First-principles data

HSE06 run on Ni4Sn6Y (001) (I-42m), slab thickness = 13.9 Å (remark: doubtful: it includes the strain energy of another functional's geometry) finished: specific surface energy = 0.65 J/m^2
HSE06 run on Cr2RhN (R3m), (11-20) surface, 5.4 Å film (remark: doubtful) finished: computed band-gap energy = 0.00 eV
r2SCAN+rVV10 run on dipotassium hexafluoronickelate (110) (Fm-3m), slab thickness = 11.4 Å finished: electron affinity χ = 6.38 eV
rMS-RPBEl run on TaPd2Cu (P4/mmm), (110) surface, 4.0 Å film (remark: doubtful: it includes the strain energy of another functional's geometry) finished: specific surface energy = 1.98 J/m^2
LDA+SOC run on AlInSe3 (R3m), ultrathin sheet, number of layers: 1 finished: orientationally averaged effective hole mass (harmonic average) = 0.352 m_e
LDA run on IrPt3Sb8 (R-3) (remark: doubtful: it includes the strain energy of another functional's geometry) finished: formation energy from the elements = -0.45 eV atom⁻¹
HSE06 run on Mo3TaTi (Fmm2) finished: computed band-gap energy = 0.00 eV
rev-vdW-DF2 run on C3N (Cmmm), neutral N-site vacancy (V_N), supercell of 32 atoms finished: net spin magnetisation per cell = 2.994 μ_B
HSE06 run on In5AsSb4 (R-3m), (11-20) surface, 6.3 Å film finished: work function = 4.09 eV
mTASK run on MgZrN2 (I41/amd), (110) surface, 7.9 Å film finished: ionization potential (IP) = 2.95 eV
r2SCAN run on BiKSTe (R3m) finished: volume = 32.0 Å³/atom
r2SCAN run on ordered AlAs0.75Sb0.25 (I212121), S-for-Sb substitution (S_Sb), 1 in every 4 substituted finished: lattice constant a = 5.769 Å, cell length b = 5.787 Å, cell length c = 22.84 Å, average distance from the impurity site to the 4 nearest atoms = 2.469 Å, atomic volume change ΔΩ/Ω0 = -2.340 %